Calculated properties

| Crystal | Symmetry | Case | Method | Result |
|---|---|---|---|---|
| CdMgTe₃Zn | P3m1 | - | GGA-PBEsol | hole mass (harmonic mean over directions) 0.220 m_e; shear modulus (Hill average) 15.07 GPa; Young's modulus (Hill average) 40.32 GPa; elastic constant C11 64.29 GPa; elastic constant C12 29.93 GPa |
| CdMgO₄Zn₂ | Cm | -1% biaxial strain in the (001) plane | PBE+D4 | hole mass (harmonic mean over directions) 0.537 m_e |